First-principles data

Within r2SCAN, bcc Mo symmetric tilt Σ9 (221)/[1-10] GB with Ti solute (areal solute density 1/0.89 nm⁻²) (remark: this method missed its lab check) is found to have a minimum segregation energy over all sites, relative to a substitutional site in bulk Mo (negative if bound) of -0.29 eV.